First-principles data

Compound  Symmetry  Case  Method  Remark  Result
β-trisilicon tetranitride  P6$_3$/m  Si-Hf pair (Si$_{N}$–Hf$_{Si}$), charge -2, spin 1/2, on the N site with 3 Si at a mean 1.74 Å, about C1 symmetry, nucleus: N with 3 Si at 1.74 to 1.75 Å, 2.79 Å from the atom with the most spin  PBEsol on HSE06 geometries  -  isotropic ¹⁴N hyperfine coupling a 9.65 MHz; axial ¹⁴N hyperfine coupling b (A∥ = a + 2b) 1.88 MHz; quadrupole coupling eQVzz/h of ¹⁴N -2.15 MHz; net spin on the atom (in its Voronoi cell) 0.045 electrons
Si2N2O  Cmc21  N on O's site next to O on N's site, charge -1, spin 1/2, about C1 symmetry, nucleus: N with 3 Si at 1.72 to 1.75 Å, 1.75 Å from the atom with the most spin, the higher in isotropic coupling's size of 2 such  r2SCAN on HSE06 geometries  this charge is never the stable one; in a test radical the isotropic part was over 25% off the all-electron value  isotropic ¹⁴N hyperfine coupling a 26.6 MHz; axial ¹⁴N hyperfine coupling b (A∥ = a + 2b) 3.22 MHz
gallium(III) nitride  -  vacancy-Mn pair (V$_{Ga}$–Mn$_{Ga}$), charge -2, spin 3/2, about Cs symmetry, nucleus: N with 1 Mn at 1.72 Å and 2 Ga at 1.94 Å, 1.72 Å from the atom with the most spin  PBEsol on HSE06 geometries  may be spin-contaminated  isotropic ¹⁴N hyperfine coupling a -4.27 MHz; axial ¹⁴N hyperfine coupling b (A∥ = a + 2b) -1.67 MHz; quadrupole coupling eQVzz/h of ¹⁴N -0.51 MHz; net spin on the atom (in its Voronoi cell) -0.093 electrons
aluminium nitride  -  Mo substitutional on Al (Mo$_{Al}$), charge +1, spin 1, about C3v symmetry, nucleus: N with 4 Al at 1.87 to 1.90 Å, 4.27 Å from the atom with the most spin, mean of 6 alike  r2SCAN on HSE06 geometries  in a test radical the isotropic part was over 25% off the all-electron value  isotropic ¹⁴N hyperfine coupling a 0.43 MHz; axial ¹⁴N hyperfine coupling b (A∥ = a + 2b) 0.10 MHz
cubic boron nitride  -  vacancy-Mg pair (V$_{N}$–Mg$_{B}$), charge -1, spin 1/2, about Cs symmetry, nucleus: N with 4 B at 1.55 to 1.57 Å, 3.85 Å from the atom with the most spin, mean of 2 alike  DFT-HSE06  -  isotropic ¹⁴N hyperfine coupling a 2.95 MHz; axial ¹⁴N hyperfine coupling b (A∥ = a + 2b) 0.36 MHz; quadrupole coupling eQVzz/h of ¹⁴N -0.12 MHz; field-gradient asymmetry η 0.39; net spin on the atom (in its Voronoi cell) 0.006 electrons; net s spin on the atom (in its PAW sphere) 0.001 electrons
monoclinic hafnium dioxide  -  Nb-N pair (Nb$_{Hf}$–N$_{O}$), charge +1, spin 1/2, on the O site with 3 Hf at a mean 2.08 Å, about C1 symmetry, nucleus: N with 1 Nb at 2.01 Å and 2 Hf at 2.17 to 2.23 Å, part of the defect and with the most spin  PBEsol on HSE06 geometries  this charge is never the stable one  isotropic ¹⁴N hyperfine coupling a 14.1 MHz; axial ¹⁴N hyperfine coupling b (A∥ = a + 2b) 31.3 MHz; quadrupole coupling eQVzz/h of ¹⁴N 5.61 MHz; net spin on the atom (in its Voronoi cell) 0.725 electrons